Computed values

crystal; case; theory; remark; ¹⁷O QCC (C_Q) [MHz]; quadrupolar asymmetry parameter η_Q
amorphous InGaZnO4 (cooled at 270 K/ps); "O atom (bonded to 1 In and 2 Ga; 3.16 Å from the defect) at interstitial H (charge -1; as a hydroxyl; nearest metals Zn at 2.4 Å, Zn at 2.4 Å, In at 2.5 Å, Ga at 2.6 Å and In at 2.6 Å)"; r2SCAN meta-GGA; "such values missed their lab check; a learned potential made the glass; metals trap two of the electrons, and in HSE06 such forms are almost never as stable as charge +1"; 3.36; 0.64